| compound | space group | case | method | remark | result |
|---|---|---|---|---|---|
| cubic indium oxide | - | W_In, substitutional on Wyckoff letter d (multiplicity 24), surrounded by 6 oxygen atoms averaging 2.19 Å away | DFT-r2SCAN | a lower state may be missing; the spin is unsure | unpaired electron count at charge +3 0.0; unpaired electron count at charge +2 1 |
| zirconia | Pca2₁ | Re_Zr | DFT-r2SCAN | the spin is unsure | unpaired electron count at charge -3 0.0; m_loc(Re), q = +2, PAW-sphere projection 0.79 Bohr magnetons; m_loc(Re), q = +1, PAW-sphere projection 1.61 Bohr magnetons; m_loc(Re), q = 0, PAW-sphere projection 2.46 Bohr magnetons; m_loc(Re), q = -1, PAW-sphere projection 1.77 Bohr magnetons; m_loc(Re), q = -2, PAW-sphere projection 0.94 Bohr magnetons |
| cuprite cuprous oxide | - | Si_O | DFT-r2SCAN | - | unpaired electron count at charge +2 0.0; unpaired electron count at charge +1 1; unpaired electron count at charge 0 0.0; unpaired electron count at charge -1 1; unpaired electron count at charge -2 0.0; m_loc(Si), q = +1, PAW-sphere projection 0.07 Bohr magnetons |
| B-Nb2O5 | C2/c | Cr on Nb's site | DFT-r2SCAN | - | unpaired electron count at charge +1 0.0; unpaired electron count at charge 0 1; unpaired electron count at charge -1 2; unpaired electron count at charge -2 3; m_loc(Cr), q = 0, PAW-sphere projection 1.06 Bohr magnetons; m_loc(Cr), q = -1, PAW-sphere projection 1.86 Bohr magnetons |
| zinc blende silicon carbide | - | Ag_C | DFT-r2SCAN | - | unpaired electron count at charge +3 0.0; unpaired electron count at charge +2 1; unpaired electron count at charge +1 0.0; unpaired electron count at charge 0 1; m_loc(Ag), q = +2, PAW-sphere projection 0.03 Bohr magnetons |
| HfZrO4 | P-1 | Ti on Hf's site, an ordered alloy | DFT-r2SCAN | the spin is unsure | unpaired electron count at charge 0 0.0; unpaired electron count at charge -1 1; unpaired electron count at charge -2 2; m_loc(Ti), q = -1, PAW-sphere projection 0.86 Bohr magnetons; m_loc(Ti), q = -2, PAW-sphere projection 1.39 Bohr magnetons |
| indium gallium zinc oxide | R3m | Re_Ga | DFT-r2SCAN | the spin is unsure | unpaired electron count at charge +4 0.0; unpaired electron count at charge +3 1; unpaired electron count at charge +2 2; unpaired electron count at charge +1 3; unpaired electron count at charge 0 4; m_loc(Re), q = +3, PAW-sphere projection 0.75 Bohr magnetons |
| 3R-molybdenum disulfide | - | P_Mo | r2SCAN+rVV10 | - | unpaired electron count at charge 0 1; unpaired electron count at charge -1 0.0; m_loc(P), q = 0, PAW-sphere projection 0.01 Bohr magnetons |
| zinc blende Ge₀.₅Si₀.₅ | - | Wᵢ | DFT-r2SCAN | the spin is unsure; a lower state may be missing | unpaired electron count at charge +1 1; unpaired electron count at charge 0 0.0; m_loc(W), q = +1, PAW-sphere projection 0.38 Bohr magnetons |
| rhombohedral yttrium oxyfluoride | - | Zr_Y | DFT-r2SCAN | the spin is unsure | unpaired electron count at charge +1 0.0; unpaired electron count at charge 0 1; unpaired electron count at charge -2 1; m_loc(Zr), q = 0, PAW-sphere projection 0.49 Bohr magnetons; m_loc(Zr), q = -2, PAW-sphere projection 0.57 Bohr magnetons |
| rhombohedral barium titanate | R3m | La_Ti | DFT-r2SCAN | - | unpaired electron count at charge 0 1; unpaired electron count at charge -1 0.0 |
| h-boron nitride | - | As_B | r2SCAN+rVV10 | - | unpaired electron count at charge +2 0.0; unpaired electron count at charge +1 1; unpaired electron count at charge 0 0.0; unpaired electron count at charge -2 0.0; m_loc(As), q = +1, PAW-sphere projection 0.22 Bohr magnetons |
| germanium-I | - | H_Ge | DFT-r2SCAN | - | unpaired electron count at charge -1 0.0; unpaired electron count at charge -2 1; unpaired electron count at charge -3 0.0 |
| cubic zinc selenide | - | Si_Zn | DFT-r2SCAN | - | unpaired electron count at charge +2 0.0; unpaired electron count at charge +1 1; unpaired electron count at charge 0 0.0; m_loc(Si), q = +1, PAW-sphere projection 0.20 Bohr magnetons |
| ScAl7N8 | Cm | interstitial Cl, an ordered alloy | DFT-r2SCAN | the spin is unsure; a lower state may be missing; the guest may have taken a host atom's site | unpaired electron count at charge +2 1; m_loc(Cl), q = +2, PAW-sphere projection 0.01 Bohr magnetons |
| Si2ON2 | Cmc21 | Li on Si's site | DFT-r2SCAN | the spin is unsure | unpaired electron count at charge +3 0.0; unpaired electron count at charge +1 0.0; unpaired electron count at charge 0 3; unpaired electron count at charge -1 2; unpaired electron count at charge -2 1; unpaired electron count at charge -3 0.0 |
| C | Fd-3m | Sb on C's site | DFT-r2SCAN | - | unpaired electron count at charge +1 0.0; unpaired electron count at charge 0 1; m_loc(Sb), q = 0, PAW-sphere projection 0.04 Bohr magnetons |
| GeSi3 | P-4m2 | Li on Si's site, an ordered alloy, on the 2g site with 2 Si + 2 Ge neighbours at a mean 2.38 Å | DFT-r2SCAN | the spin is unsure | unpaired electron count at charge 0 1; unpaired electron count at charge -2 1; m_loc(Li), q = 0, PAW-sphere projection 0.05 Bohr magnetons; m_loc(Li), q = -2, PAW-sphere projection 0.03 Bohr magnetons |
| corundum (alumina) | - | Pdᵢ | DFT-r2SCAN | the spin is unsure; a lower state may be missing | unpaired electron count at charge +2 2; unpaired electron count at charge +1 1; unpaired electron count at charge 0 0.0; unpaired electron count at charge -2 0.0; m_loc(Pd), q = +2, PAW-sphere projection 1.19 Bohr magnetons; m_loc(Pd), q = +1, PAW-sphere projection 0.68 Bohr magnetons |
| β-silicon nitride | - | Bi_Si | DFT-r2SCAN | - | unpaired electron count at charge +1 0.0; unpaired electron count at charge 0 1; unpaired electron count at charge -1 0.0; unpaired electron count at charge -2 1; unpaired electron count at charge -3 0.0; m_loc(Bi), q = 0, PAW-sphere projection 0.00 Bohr magnetons |
| C-type yttrium oxide | - | Nᵢ | DFT-r2SCAN | the spin is unsure; a lower state may be missing; the guest may have taken a host atom's site | unpaired electron count at charge -3 0.0 |
| hexagonal germanium dioxide | - | Moᵢ | DFT-r2SCAN | the spin is unsure; a lower state may be missing | unpaired electron count at charge +6 0.0; unpaired electron count at charge +5 1; unpaired electron count at charge +4 2; unpaired electron count at charge +3 1; unpaired electron count at charge +2 0.0; unpaired electron count at charge +1 1 |
| rhombohedral aluminum fluoride | - | O_F | DFT-r2SCAN | the spin is unsure | unpaired electron count at charge +1 2; unpaired electron count at charge 0 1; unpaired electron count at charge -1 0.0; m_loc(O), q = +1, PAW-sphere projection 1.43 Bohr magnetons; m_loc(O), q = 0, PAW-sphere projection 0.74 Bohr magnetons |
| 2H-tungsten disulfide | P6₃/mmc | Mn_W | r2SCAN+rVV10 | - | unpaired electron count at charge +1 0.0; unpaired electron count at charge 0 1; unpaired electron count at charge -1 2; unpaired electron count at charge -2 3; m_loc(Mn), q = 0, PAW-sphere projection 1.78 Bohr magnetons; m_loc(Mn), q = -1, PAW-sphere projection 2.12 Bohr magnetons |